Simulation summary

Task: estimate the HSE06-D3(BJ)//r2SCAN+rVV10 result for the reaction Zr* + F* + CH3OH(g) → Zr(OCH3)* + HF(g) at a top Zr atom (originally bonded to 6 F; already out on the surface, 6.4 Å from its lattice site) on F-terminated m-ZrO2(-111) (18.0 F nm⁻²) (1.33 nm² cell of a rebuilt version of the surface) (remark: not checked against measurements; includes a rearrangement of the surface; the surface has many rebuilt forms, and lower ones may exist; the surface is metastable, as it has a lower form).
Answer: reaction energy for uptake of the ligand 0.30 eV

Task: estimate the rev-vdW-DF2 result for the band of the wag of NH2 bonded to Hf and Si (mixed with the rock of NH2 bonded to Si; Si-N stretch of NH2 bonded to Si; the lower in wavenumber of 2 such; one mode per cell) at the reacting site after the step N-H* + HfCl4 → N-HfCl3* + HCl on α-cristobalite SiO2(101) with 4.9 NH2 per nm² (1.6 nm² cell) (remark: not checked against measurements; one of several forms of this termination; the product may have lower forms).
Answer: IR intensity per cell from the dynamic dipole normal to the surface 1.8 km/mol

Task: estimate the DD-RSH-CAM result for Sn_Se in cubic ordered ZnSe0.25S0.75 (P-43m) (chemically ordered alloy) (remark: a further charge may be stable).
Answer: highest stable charge state 4 e and lowest stable charge state -2 e

Q: What does r²SCAN give for W-doped rutile GeO2 (P42/mnm) with 2.08% of the Ge sites substituted (7.5×10²⁰ cm⁻³) (periodic array of neutral dopants, undoped r2SCAN lattice, site symmetry mmm, no SOC) (remark: not checked against measurements; another form is close in energy, and other methods may prefer it; dopant states pin the Fermi level, so the carrier count is an estimate)?
A: The E_F − E_CBM is 0.238 eV.

Q: What does HSE06 give for Au on Si's site next to interstitial Cr in diamond cubic Si (Fd-3m) (charge -1, spin 2, about Cs symmetry) (remark: sensitive to the k-mesh)?
A: The total net spin on gold atoms is -0.10 electrons, the total net spin on chromium atoms is 3.79 electrons and the total net spin on silicon atoms is 0.31 electrons.

Q: What does RPBE//rev-vdW-DF2 give for AlH(CH3)2 adsorbed on Al/Cu-terminated η2-CuAl(001) (axes b < c < a) (remark: the same calculation in rev-vdW-DF2 missed its lab check)?
A: The energy of adsorption (negative = exothermic) is -1.03 eV and the E_f [reference phases: Al(s), CH4(g), H2(g)] is 0.79 eV.

Task: estimate the r2SCAN with semicore states result for a Ga atom (bonded to 5 O at 1.87 to 2.07 Å) in amorphous ternary oxide containing indium and gallium in a mole ratio of 3 to 1 (melt-quench model no. 5, without defects) (remark: such values missed their lab check; a learned potential made the glass).
Answer: ⁷¹Ga QCC (C_Q) -26.8 MHz

Task: estimate the HSE06 result for the P_Si–Ti_Si center in 4H-silicon carbide (P6_3mc) (charge-state-specific ground-state geometry) (remark: not checked against measurements).
Answer: lowest eigenvalue of the elastic dipole tensor in charge state +1, with the Fermi level at the VBM (positive for lattice expansion) -3.1 eV, second-largest principal value of the elastic dipole tensor P_ij at q = +1 with the Fermi level at the valence band edge (positive sign for expansion) 5.3 eV and largest principal value of the elastic dipole tensor in charge state +1 with the Fermi level at the VBM (positive for lattice expansion) 8.5 eV

Q: What does PBEsol ΔSCF on r2SCAN+rVV10 geometries give for a surface Ta atom (bonded to H and 3 N; level with the adsorbate-free surface's top heavy atom; one of 2 alike) beside reacted hexafluoroacetylacetone (enol) (split into C5HF6O2 (on Ta) and H (on Ta)) on bare θ-TaN(0001), ending in Ta (coverage 1.12 × 10¹⁴ cm⁻²) (remark: its lab check passed, but had no case like this; the surface is metastable, as it has a lower form; other products may be lower)?
A: The Ta 4f7/2 BE shift from the substrate signal is -0.57 eV.

Q: What does RPBE//r2SCAN+rVV10 give for the removal of one surface atom as AlI(g) on aluminum (100) surface, bare before adsorption, with 0.8 × 10¹⁴ I atoms/cm² adsorbed (1.27 nm² slab cell) (remark: not checked against measurements; an upper bound)?
A: The removal energy at the easiest site found, with any ligands taken from the surface is 1.73 eV.

Task: estimate the ωB97M-V without VV10//ωB97X-D3(BJ) result for gaseous SbH(tBu)2 (name: bis(tert-butyl)hydridoantimony) (remark: not checked against measurements).
Answer: α_iso (static, electronic) 21.9 Å³

Q: What does HSE06 give for the H_i–O_i center in m-hafnium dioxide (spin magnetic moments of 1 and 0 μB in charge states +2 and +1, respectively, metastable in charge state +1) (remark: the pair isn't bound at some charges; one charge is only metastable; such energies were too low in their lab check)?
A: The vertical luminescence energy for conduction-band electron capture, initial defect charge +2 is 3.21 eV.

Q: What does HSE06 give for K_Mo in 2H-molybdenum diselenide (remark: a less sure level)?
A: The (0/1-) thermodynamic transition level above the valence band edge is 0.30 eV, the (0/1-) thermodynamic transition level below the conduction band edge is 1.11 eV, the (1-/2-) thermodynamic transition level above the valence band edge is 0.79 eV and the (1-/2-) thermodynamic transition level below the conduction band edge is 0.63 eV.

Task: estimate the optB86b-vdW on r2SCAN geometries result for vacancy-mediated Na diffusion in cubic W (tungsten) (Pm-3n) (W-site substitutional–vacancy pair, vacancy also on the W site) (remark: the same calculation in r2SCAN missed its lab check on differences between solutes).
Answer: E_a for diffusion, equilibrium c_v 5.83 eV and extrinsic diffusion activation energy (fixed vacancy concentration) 2.23 eV

Task: estimate the HISS result for the P_N–H_i center in GaN (gallium(III) nitride) (spin magnetic moments of 1 and 0 μB in charge states 0 and -1, respectively, metastable in charge state 0) (remark: one charge is never the lowest (negative U); such values missed their lab check).
Answer: vertical luminescence energy for conduction-band electron capture, initial defect charge 0 0.83 eV, vertical photoionization energy for electron emission from charge state -1 2.74 eV, E_em for hole capture at q = -1 (vertical, if radiative) 1.31 eV and E_abs for hole photoemission to the valence band from q = 0 (vertical) 3.22 eV

Q: What does r²SCAN give for the Y_La–O_i center in A-type lanthanum(III) oxide (charge +2, at a 4-fold site of O, C1 symmetry, local vibrational mode: the 2nd highest of 2) (remark: its lab check passed, but had no case like this; the structure may be metastable in r2SCAN)?
A: The ν_harm is 912 1/cm and the harmonic wavenumber ν̃ of the doubly ¹⁸O-labelled defect (both ¹⁶O replaced) is 886 1/cm.

Q: What does LAK on r2SCAN geometries give for an O atom (bonded to 1 In and 3 Zn; 3.14 Å from the defect) at an O vacancy with one H 3.2 Å away (charge -1; as H on metal; the missing O was bonded to 4 Zn; the metals nearest to the vacant site are Zn at 1.5 Å, Zn at 1.6 Å, Zn at 2.0 Å, Zn at 2.7 Å and Zn at 3.2 Å) in amorphous In-Zn oxide (In:Zn = 1:3) (remark: such values missed their lab check; a learned potential made the glass; it may ionize in a larger cell; metals trap two of the electrons, and in HSE06 such forms are almost never as stable as charge +1)?
A: The ¹⁷O quadrupolar coupling constant C_Q is 1.63 MHz.

Task: estimate the r2SCAN+rVV10 result for one Ar atom in vitreous MgAl2O4 (lowest-energy site in one cell, centered 2.36 Å from the nearest atom of the pristine glass, shortest contact Ar–Mg 2.55 Å) (remark: not checked against measurements; a learned potential made the glass; bonds of the glass change).
Answer: E(host + dissolved gas) − E(host) − E(free gas) 0.70 eV and zero-point vibrational energy (ZPVE) correction to the solution energy 0.03 eV

Task: estimate the rev-vdW-DF2 result for the elementary step AlCl3F* → AlCl3* + F* on D0₂₃-type ZrAl3(110) with Al termination (remark: this method missed its lab check).
Answer: intrinsic activation energy of the surface step, from the adsorbed reactant 0.15 eV

Q: What does HSE06 on r2SCAN geometries give for an O atom (bonded to 3 In and 1 Ga; 2.84 Å from the defect) at an O vacancy holding two H (charge 0; as two H on metals; the missing O was bonded to 1 Ga and 3 Zn; nearest metals Zn at 1.9 Å, Zn at 2.0 Å, Zn at 2.5 Å, Ga at 3.2 Å and Zn at 3.3 Å) in amorphous In-Ga-Zn oxide (In:Ga:Zn = 2:1:3) (remark: such values missed their lab check; a learned potential made the glass; the sign means little, as η is near 1)?
A: The ¹⁷O quadrupolar coupling constant C_Q is 3.31 MHz.

Task: estimate the HISS result for interstitial H near the interface of amorphous Al2O3 on β-Ga2O3(-201) (5.0 Å into the β-Ga2O3 from interface 2, bonded to 1 O at charge +1, bonded to 2 Ga at charge -1) (remark: one site in one model; the same calculation in HSE06 missed its lab check).
Answer: ε(+1/-1) − E_VBM(β-Ga2O3) 4.97 eV

Q: What does r2SCAN + T-matrix give for Sr_Al in AlN (aluminum nitride) (in the q = -1 charge state) (remark: not checked against measurements; the defect's scattering is probably a little low; a charged defect's resonance can depend on the cell's size)?
A: The lowest phonon scattering resonance frequency (sharp or broad) from phase-shift analysis is 3.2 THz.

Task: estimate the HISS result for Co_B in cubic boron nitride (net magnetization 2 μB (q = 0), 3 μB (q = -1)).
Answer: mass-weighted atomic displacement between the relaxed 0 and -1 charge states 0.69 amu^½ Å and largest single-atom relaxation between charge states 0 and -1 0.10 Å

Q: What does r²SCAN give for Ca-doped GaN (P63mc, 2.78% of Ga sites substituted, 1.2×10²¹ cm⁻³) (periodic neutral impurities, r2SCAN lattice of the undoped host, spin-orbit coupling neglected) (remark: not checked against measurements; its carriers are neither clearly free nor bound)?
A: The supercell magnetic moment per dopant atom is 1 Bohr magnetons, the local magnetic moment of Ca is 0.04 Bohr magnetons and the magnetic moment on the atoms neighboring Ca is 0.46 Bohr magnetons.

Task: estimate the LAK on r2SCAN geometries result for a Ga atom (bonded to 4 O at 1.80 to 1.93 Å) in amorphous Ga-Zn oxide (Ga:Zn = 5:1) (defect-free, quenched sample 6) (remark: such values missed their lab check; a learned potential made the glass).
Answer: ⁷¹Ga QCC (C_Q) -23.8 MHz

Task: estimate the PBEsol at r2SCAN's lattice result for the O_F–V_F center in cubic calcium fluoride (charge -1, C2v symmetry, local vibrational mode: the 3rd highest of 3) (remark: may lie within the host's longitudinal optical band).
Answer: ν_harm 444 1/cm

Task: estimate the DD-PBE0 on HSE06 geometries result for Al on Zr's site next to Ga on Zr's site in monoclinic ZrO2 (P21/c) (charge -1, spin 1/2, about C1 symmetry, nucleus: O with 1 Al at 1.95 Å and 2 Zr at 2.04 to 2.05 Å, 2.38 Å from the atom with the most spin) (remark: this charge is never the stable one).
Answer: ¹⁷O Fermi contact term -24.6 MHz, A_dip(¹⁷O) (A∥ = A_iso + 2A_dip) -19.7 MHz, ¹⁷O quadrupole coupling constant -1.17 MHz and spin density integrated over the atom's Voronoi cell 0.115 electrons

Task: estimate the r²SCAN result for H interstitial near the amorphous La2O3/amorphous SiO2 interface (2.8 Å deep in amorphous La2O3 measured from interface 1, +1 state with 1 La and 1 O neighbours, -1 state with 4 La neighbours, E_F = E_VBM of a-La2O3, relative to free H2 molecules) (remark: one site in one model; not checked against measurements).
Answer: E_f (q = +1) -2.36 eV

Task: estimate the r2SCAN+rVV10//rev-vdW-DF2 result for the reaction Hf(N(CH3)2)(Cp)* → Hf(N(CH3)2)* + (Cp)* on Hf/N-terminated HfN(100) (remark: the same calculation in rev-vdW-DF2 missed its lab check; close to its periodic image, so may depend on the cell's size).
Answer: intrinsic activation energy of the surface step, from the adsorbed reactant 2.04 eV

Q: What does HSE06 on r2SCAN geometries give for an O atom (bonded to 3 In and 1 Zn; 2.77 Å from the defect) at an O vacancy holding one H (charge -1; as H on metal; the missing O was bonded to 2 In and 2 Zn; nearest metals Zn at 2.1 Å, Zn at 2.2 Å, In at 2.5 Å, In at 2.5 Å and In at 3.2 Å) in amorphous ternary oxide containing indium and zinc in a mole ratio of 2 to 1 (remark: such values missed their lab check; a learned potential made the glass; the structure isn't a minimum in HSE06; it may ionize in a larger cell; metals trap two of the electrons, and in HSE06 such forms are almost never as stable as charge +1; includes a lasting rearrangement of the glass)?
A: The ¹⁷O quadrupolar coupling constant C_Q is 2.39 MHz.

Task: estimate the harmonic transition-state theory on rev-vdW-DF2 result for HCl_ads → Cl_ads + H_ads on the (100) surface of rhodium (remark: this method missed its lab check on barriers; no saddle, as the path falls straight to the products; a reactant or product has no intact minimum).
Answer: log10 of the reverse rate constant in s⁻¹ at 300 °C, per site at unit coverages -1.2

Q: What does rev-vdW-DF2//r2SCAN+rVV10 give for the reaction Ni* + 2 Cl* + en(g) → NiCl2(en)(g) (en = ethylenediamine) at the added Ni atom (originally bonded to 4 Cl) on (10-14) NiCl2 with one additional NiCl2 unit (1.44 nm² slab cell) (remark: not checked against measurements)?
A: The overall reaction energy, normalized per atom removed is -0.85 eV.